{"compound": "In4AlPAs4", "space_group": "Cm, monoclinic", "system": "+1% (001) biaxial strain", "method": "DFT-PBEsol", "strain energy E_s [meV/atom]": 1.599, "mean biaxial stress (tension positive) [GPa]": 0.966}
{"compound": "SrNiGe2", "space_group": "Cmcm, orthorhombic", "system": "-2.4% (010) biaxial strain", "method": "PET-OMat-S (machine-learned potential)", "strain energy E_s [meV/atom]": 8.080, "mean biaxial stress (tension positive) [GPa]": -2.705}
{"compound": "stannite Cu2HgSnTe4", "system": "+3% biaxial strain in (100), no Poisson relaxation", "method": "DFT-r2SCAN", "strain energy E_s [meV/atom]": 16.16, "mean biaxial stress (tension positive) [GPa]": 2.756}
{"compound": "Pb4CdS4Te", "space_group": "I4/m, tetragonal", "system": "+1% [100] uniaxial strain", "method": "DFT-PBEsol", "strain energy E_s [meV/atom]": 0.548, "uniaxial stress σ (positive in tension) [GPa]": 0.721}
{"compound": "Ge13SiC2", "space_group": "Cm, monoclinic", "system": "-3% [001] uniaxial strain", "method": "r2SCAN+D3(BJ)-ATM", "strain energy E_s [meV/atom]": 9.260, "uniaxial stress σ (positive in tension) [GPa]": -5.132}
{"compound": "MgPd4O8", "space_group": "R-3m, rhombohedral", "system": "under +1.2% shear between [11-20] and [1-100]", "method": "DFT-HSE06", "strain energy E_s [meV/atom]": -76.84, "shear stress [GPa]": -4.930}
{"compound": "V2Cu", "space_group": "Fmmm, orthorhombic", "system": "+0.8% (001) biaxial strain", "method": "MACE-MPA-0 (machine-learned potential)", "strain energy E_s [meV/atom]": 1.236, "mean biaxial stress (tension positive) [GPa]": 1.895}
{"compound": "Co2AgNi5", "space_group": "P2", "system": "+1.5% biaxial strain in the (001) plane", "method": "PET-OMat-S (machine-learned potential)", "strain energy E_s [meV/atom]": 5.512, "mean biaxial stress (tension positive) [GPa]": 4.870}